First-principles data

Crystal	Space group	Case	Theory	Remark	Result
TaP	P-6m2	-	DFT (r2SCAN)	-	frequency of the lowest Γ-point optical mode (negative values denote imaginary frequencies) 321.4 cm⁻¹
Sr4Bi2PN	Amm2	-	MACE-MPA-0 (machine-learned potential)	-	frequency of the lowest Γ-point optical mode (negative values denote imaginary frequencies) -95.32 cm⁻¹
CrF12IrK6	R-3m	pressurized to 8 GPa	DFT-PBE	-	calculated Eg 2.66 eV
FeO3P	C2/m	-	rev-vdW-DF2	not the ground state	calculated density 3.952 g/cm^3; average nearest-neighbor distance 1.661 Å; a-axis length 4.976 Å; b 8.730 Å; lattice parameter c 5.416 Å; β (conventional cell) 105.6 °
PtSe4Ta	P2/m	pressurized to 1 GPa	PBE+D3(BJ)	-	volume per atom 21.2 Å³/atom
Ba2MnO6Ti	P4/mmm	-	DFT (LDA)	not the ground state	volume per atom 11.9 Å³/atom
ordered Ga0.5Al0.5P	P-4m2	(001) plane strained biaxially by +2%	revPBE	-	strain-induced change in total energy 6.462 meV per atom; average in-plane stress (tensile positive) 2.399 GPa
Ge2PbSi	Ima2	C2 ordering	DFT-PBEsol	-	formation energy 0.23 eV per atom
H6LiPbTi	F-43m	-	PET-OMat-S (machine-learned potential)	-	volume per atom 11.7 Å³/atom
F4INSn2	Pmmm	-	DFT-PBE	-	volume per atom 24.2 Å³/atom
MgPbSSe	R3m	-2.4% biaxial strain in the (11-20) plane, other dimensions held	DFT-PBE	-	calculated minimum vertical band gap 1.092 eV
CuAu-ordered GaAlAs2	P-4m2	-	PW91	-	formation energy -0.44 eV per atom
CdMgSSe	P3m1	(10-10) plane strained biaxially by -2.4%	DFT (r2SCAN)	-	volume per atom 25.1 Å³/atom
CoFe7	P2/m	-	DFT-PBEsol	-	D(E) averaged from about 0.2 eV below to about 0.2 eV above EF 0.895 states/eV per atom; spin polarisation near the Fermi level 27.05 %; largest local magnetic moment (spin contribution) 2.361 Bohr magnetons
NZr	F-43m	-	DFT (r2SCAN)	-	D(E) averaged from about 0.2 eV below to about 0.2 eV above EF 0.332 states/eV per atom; average Fermi velocity 6.938 10⁵ m/s
C6Si5Sn	P31m	-	WC	-	electron effective mass m* 0.39 m_e